{"formula": "InGa5As4Sb2", "sg": "Pmm2", "case": "Zn substituting for Ga (site 3 of 5), 1 in 10", "xc": "r2SCAN", "substitutional energy [eV]": 0.43}
{"formula": "Al1 Mg1 Y2", "sg": "P4/mmm", "xc": "AM05", "density of states within about 0.4 eV of the Fermi energy [states/eV per atom]": 0.739}
{"formula": "ZrNbAlC", "sg": "P63mc", "xc": "TM", "density of states within about 0.4 eV of the Fermi energy [states/eV per atom]": 0.355}
{"formula": "ordered Ga0.4Al0.6P0.2As0.8", "sg": "Imm2", "xc": "PBEsol", "average electron effective mass [mₑ]": 0.13}
{"formula": "Ag2 Al2 Cu1", "sg": "Imm2", "case": "neutral antisite Cu on the Ag sublattice (next to 6 Ag, 2 Al and 4 Cu), 35-atom supercell, referenced to the pure elements", "xc": "r2SCAN+SOC", "remark": "doubtful: it includes the strain energy of another functional's geometry", "defect formation energy [eV]": 0.17}
{"formula": "(010)-oriented H1 K1 Sn1 surface", "sg": "P21/m", "case": "11.4 Å thick", "xc": "HSE06", "electron affinity χ [eV]": 2.49}
{"formula": "Cr2 O3", "case": "(010) film, thickness: approx. 8 Å", "xc": "MS-B86bl", "remark": "not the ground state", "ionization potential (IP) [eV]": 4.02}
{"formula": "Al1 In1 N4 Sc1 Y1", "sg": "P2/m", "xc": "WC", "calculated largest spacing between adjacent energy levels near the Fermi level [eV]": 1.411, "calculated electronic gap between occupied and empty levels [eV]": 1.411}
{"formula": "Ag1 Fe11 Ge4", "sg": "P-43m", "xc": "HSE06", "density of states within about 0.4 eV of the Fermi energy [states/eV per atom]": 0.324, "spin polarization around the Fermi energy [%]": -35.12, "maximum site-projected spin moment [μ_B]": 2.992}
{"formula": "As2 Cu2 Y1", "sg": "P-3m1", "xc": "N12", "density of states within about 0.2 eV of the Fermi energy [states/eV per atom]": 0.446}
{"formula": "Ti8PdSi2Sb4", "sg": "C2", "case": "neutral Ar interstitial, 30-atom cell", "xc": "r2SCAN", "density of states within about 0.4 eV of the Fermi energy [states/eV per atom]": 0.758}
{"formula": "(010)-oriented Au1 Zn5 surface", "sg": "P21/m", "case": "16.0 Å thick", "xc": "AM05", "density of states within about 0.2 eV of the Fermi energy [states/eV per atom]": 0.288}
{"formula": "InGaAlAs3", "sg": "P3m1", "xc": "PBEsol", "frequency of the lowest Γ-point optical mode (negative values denote imaginary frequencies) [cm-1]": 43.95}
{"formula": "(100)-oriented Au1 Rh2 Zr2 surface", "sg": "P4/mbm", "case": "7.3 Å thick", "xc": "optB86b-vdW", "remark": "doubtful: it includes the strain energy of another functional's geometry", "surface energy σ [J m-2]": 2.11}
{"formula": "ordered Cd0.5Hg0.25Zn0.25Te", "sg": "Amm2", "case": "Cu substitutional on Zn, sublattice concentration 1/4", "xc": "PBEsol", "calculated largest spacing between adjacent energy levels near the Fermi level [eV]": 0.255, "calculated electronic gap between occupied and empty levels [eV]": 0.000}
{"formula": "(100)-oriented ordered AlP0.4As0.6 surface", "sg": "C2", "case": "13.3 Å thick", "xc": "r2SCAN", "surface energy σ [J m-2]": 1.68}
{"formula": "Nb1 Pt1 Si1", "sg": "Pnma", "xc": "MACE-MPA-0 (machine-learned potential)", "E_form [eV per atom]": -0.83}
{"formula": "C2 Hf4 N3 Ti1", "sg": "Immm", "xc": "HISS", "density of states within about 0.4 eV of the Fermi energy [states/eV per atom]": 0.242}
{"formula": "CaTi2WO8", "sg": "C2/m", "case": "(100) surface, 7.0 Å film", "xc": "optB86b-vdW", "electron affinity χ [eV]": 4.54}
{"formula": "Ca2 Pd3 Sb4 Ti1", "sg": "C222", "case": "P substitutional on Sb (site 1 of 3), sublattice concentration 1/12", "xc": "PBEsol", "remark": "doubtful", "total magnetic moment per cell [μ_B]": 0.057, "maximum site-projected spin moment [μ_B]": 0.017}
{"formula": "BSi2P", "sg": "I-42d", "xc": "PBEsol", "E_form [eV per atom]": -0.18}
{"formula": "Al5 Co1 Ti1", "sg": "P4/mmm", "case": "neutral antisite Co on the Al sublattice (11-fold site), 28-atom supercell, referenced to the pure elements", "xc": "HSE06", "remark": "doubtful: it includes the strain energy of another functional's geometry", "defect formation energy [eV]": 1.25}
{"formula": "S4 Sb1 V1", "sg": "C2/m", "xc": "r2SCAN+D3(BJ)", "E_form [eV per atom]": -0.70}
{"formula": "ordered Cd0.625Zn0.375S0.875Te0.125", "sg": "Cm", "case": "neutral missing S atom (site 5 of 5), supercell of 32 atoms", "xc": "SOGGA11-X", "calculated largest spacing between adjacent energy levels near the Fermi level [eV]": 3.289, "calculated electronic gap between occupied and empty levels [eV]": 3.289}